AlN(0001), with NH2 on three in four of the top Al atoms and NH3 on the rest, reaction N-H* + Ru(PhEt)(Et-chd) → N-Ru(Et-chd)(PhEt·H)* (Ru(PhEt)(Et-chd) = (1-ethyl-1,4-cyclohexadiene)(ethylbenzene)ruthenium), 1.00 nm² cell, gas at 10 Pa | transition-state theory on HSE06-D3(BJ)//r2SCAN+rVV10 (remark: r2SCAN+rVV10 missed its lab check on sticking probabilities; a lower path may exist; crowded by its periodic images; the polar slab has an unscreened field; with estimated vibrations) | common logarithm of the forward reaction rate coefficient (per second, from the adsorbed state) at 250 °C: -20.4
amorphous SiO2 with 4.1 OH per nm², reaction O-H* + Mo(PhEt)2 → O-Mo(PhEt)(PhEt·H)* (Mo(PhEt)2 = bis(ethylbenzene)molybdenum) at a full inhibitor layer of trimethoxy(propyl)silane (bound by Si(nPr)(OMe)3 + H* → SiC5H13O2* + CH4O; 2.8 per nm²), 1.45 nm² cell, gas at 10 Pa | transition-state theory on optB88-vdW//r2SCAN+rVV10 (remark: not checked against measurements; an unconfirmed saddle; one patch of a glass that a learned potential made; the slab has a lower form; with estimated vibrations) | common logarithm of the forward reaction rate coefficient (per second, from the adsorbed state) at 250 °C: -25.2
non-crystalline HfO<sub>2</sub> with 6.7 surface OH groups per square nanometer, reaction [C11H19O2]* + HfCp(NMe2)3 → NMe2* + [C11H19O2]Hf(C5H5)(NMe2)2* (HfCp(NMe2)3 = (cyclopentadienyl)tris(dimethylamido)hafnium) at a full inhibitor layer of 2,2,6,6-tetramethyl-3,5-heptanedione (enol) (bound by Hthd + OH* → C11H19O2* + H2O; 1.7 per nm²), less one molecule per cell,, 1.19 nm² supercell, gas pressure 10 Pa | transition-state theory on rev-vdW-DF2//r2SCAN+rVV10 (remark: not checked against measurements; from a constrained structure, not a true saddle; one patch of a glass that a learned potential made; with estimated vibrations) | common logarithm of the forward reaction rate coefficient (per second, from the adsorbed state) at 250 °C: -14.0
amorphous Si<sub>3</sub>N<sub>4</sub> surface with 4.3 NH<sub>2</sub> nm⁻² and 4.3 NH nm⁻², reaction BuSH → SBu* + H* (by S-H scission, opening one of the surface's Si-N bonds; BuSH = butanethiol), 1.16 nm² supercell, gas pressure 10 Pa | transition-state theory on HSE06-D3(BJ)//r2SCAN+rVV10 (remark: r2SCAN+rVV10 missed its lab check on sticking probabilities; its edge-sharing tetrahedra may be unusually reactive; one patch of a glass that a learned potential made; the slab has a lower form; with estimated vibrations) | common logarithm of the forward reaction rate coefficient (per second, from the adsorbed state) at 250 °C: 4.3
bare (0001) face of ruthenium, reaction RuO4 → RuO3* + O* at a full inhibitor layer of methanesulfonic acid (bound by MeSO3H → CH3SO3* + ½ H2; 5.7 per nm²), 1.57 nm² supercell, gas pressure 10 Pa | transition-state theory on rev-vdW-DF2//r2SCAN+rVV10 (remark: not checked against measurements; each molecule is taken to wait as the bound ion; from a constrained structure, not a true saddle; includes a rearrangement of the surface; the adsorbed precursor is ionized, so this holds only at about one per cell; the inhibitors move aside, over an unknown barrier; the top may be a constrained point on the way into the layer; with estimated vibrations) | common logarithm of the forward reaction rate coefficient (per second, from the adsorbed state) at 250 °C: -12.5
bare (111) face of copper, reaction [CH3S]* + Ru(EtCp)2 → EtCp* + [CH3S]Ru(EtCp) (Ru(EtCp)2 = bis(ethylcyclopentadienyl)ruthenium) at a full inhibitor layer of methanethiol (bound by MeSH → CH3S* + ½ H2; 6.1 per nm²), less one molecule per cell,, 1.48 nm² supercell, gas pressure 10 Pa | transition-state theory on rev-vdW-DF2//r2SCAN+rVV10 (remark: not checked against measurements; a lower path may exist; from a constrained structure, not a true saddle; the products lie above the transition state; with estimated vibrations) | common logarithm of the forward reaction rate coefficient (per second, from the adsorbed state) at 250 °C: -12.6
bare (110) face of tungsten, reaction Hf(NEtMe)4 → Hf(NEtMe)3* + NEtMe* (Hf(NEtMe)4 = tetrakis(ethylmethylamido)hafnium) at a full inhibitor layer of 3-hexyne (bound by hexyne → C6H9* + ½ H2; 3.4 per nm²), less one molecule per cell,, 1.48 nm² supercell, gas pressure 10 Pa | transition-state theory on optB88-vdW//r2SCAN+rVV10 (remark: not checked against measurements; from a constrained structure, not a true saddle; with estimated vibrations) | common logarithm of the forward reaction rate coefficient (per second, from the adsorbed state) at 250 °C: -40.6
H-terminated Si<sub>0.5</sub>Ge<sub>0.5</sub>(100)-(2×1) (one H per dimer atom), reaction Ge2H6 → GeH3* + GeH3* (opening one of the surface's Si-Ge bonds), 1.22 nm² supercell, gas pressure 10 Pa | transition-state theory on rev-vdW-DF2//r2SCAN+rVV10 (remark: this method missed its lab check on sticking probabilities; a lower path may exist; one random arrangement of the alloy; with estimated vibrations) | common logarithm of the forward reaction rate coefficient (per second, from the adsorbed state) at 250 °C: -8.9
amorphous Al2O3 with 7.2 OH per nm², reaction O-[C4H12NSi]* + Mo(NtBu)2(NMe2)2 → O-Mo(NtBu)2(NMe2)* + [C4H12NSi]NMe2 (Mo(NtBu)2(NMe2)2 = bis(tert-butylimido)bis(dimethylamido)molybdenum) at a full inhibitor layer of bis(dimethylamino)dimethylsilane (bound by SiMe2(NMe2)2 + H* → SiC4H12N* + C2H7N; 1.8 per nm²), less one molecule per cell,, 1.11 nm² cell, gas at 10 Pa | transition-state theory on optB88-vdW//r2SCAN+rVV10 (remark: not checked against measurements; an unconfirmed saddle; crowded by its periodic images; one patch of a glass that a learned potential made; other bonds change too; the slab has a lower form; with estimated vibrations) | common logarithm of the forward reaction rate coefficient (per second, from the adsorbed state) at 250 °C: -8.3
bare (110) face of molybdenum, reaction MoCp2H2 → MoH(C5H5)2* + H* (MoCp2H2 = bis(cyclopentadienyl)dihydridomolybdenum) at a full inhibitor layer of bis(dimethylamino)dimethylsilane (bound by SiMe2(NMe2)2 → SiC6H17N2* + ½ H2; 2.0 per nm²), 1.54 nm² supercell, gas pressure 10 Pa | transition-state theory on rev-vdW-DF2//r2SCAN+rVV10 (remark: not checked against measurements; from a constrained structure, not a true saddle; the inhibitors move aside, over an unknown barrier; the top may be a constrained point on the way into the layer; with estimated vibrations) | common logarithm of the forward reaction rate coefficient (per second, from the adsorbed state) at 250 °C: -3.9
hydroxylated m-ZrO<sub>2</sub>(-111) with 4.5 bridging OH/nm², reaction [C2H5O]* + Ru(EtCp)2 → EtCp* + [C2H5O]Ru(EtCp) (Ru(EtCp)2 = bis(ethylcyclopentadienyl)ruthenium) at a full inhibitor layer of ethanol (bound by EtOH + OH* → C2H5O* + H2O; 4.5 per nm²), less one molecule per cell,, 1.33 nm² supercell, gas pressure 10 Pa | transition-state theory on rev-vdW-DF2//r2SCAN+rVV10 (remark: not checked against measurements; a higher saddle may lie on the way; from a constrained structure, not a true saddle; the constraint may raise the top; with estimated vibrations) | common logarithm of the forward reaction rate coefficient (per second, from the adsorbed state) at 250 °C: -23.9